Within r2SCAN on HSE06 geometries, substitutional sodium on the aluminum site (NaAl) in wurtzite aluminum nitride (P6_3mc, hexagonal) (charge 0, spin 1, about Cs symmetry, nucleus: N with 3 Al at 1.81 to 1.82 Å and 1 Na at 2.15 Å, 3.6 Å from the atom with the most spin) (remark: in a test radical the isotropic part was over 25% off the all-electron value) is found to have a ¹⁴N isotropic hyperfine coupling constant of 2.46 MHz and an axial part b of the ¹⁴N hyperfine interaction (A∥ = a_iso + 2b) of 2.37 MHz.